formula & space group & system & theory & result \\
\hline
Ba$_{2}$CaRuO$_{6}$ & Fm$\bar{3}$m, cubic & 99Ru Mössbauer spectroscopy & r²SCAN & Ru IS vs. Ru metal 0.35 mm/s; Ru quadrupole coupling constant 0.00 mm/s \\
MnRuIr$_{6}$ & P$\bar{6}$m2, hexagonal & 99Ru Mössbauer spectroscopy & r²SCAN & Ru IS vs. Ru metal -0.14 mm/s; Ru quadrupole coupling constant 0.04 mm/s; principal component of the electric field gradient at the ruthenium site 0.50 ×10²¹ V/m²; η of the EFG at Ru 0.19 \\